a-SiO₂ terminated by OH at an areal density of 4.1 nm⁻², band of the O-H stretch of hydrogen-bonded OH bonded to Si (the 2nd highest in wavenumber of 3 such; one mode per cell) at the reacting site after the step O-H* + SiMe3(NEt2) → O-SiMe2(NEt2)* + CH4, cell area 1.5 nm²
functional: r2SCAN+rVV10
remark: such values missed their lab check in r2SCAN+rVV10; one small patch, and a learned potential made the glass; the product may have lower forms
harmonic frequency: 3371 cm^-1
harmonic frequency with H replaced by D: 2458 cm^-1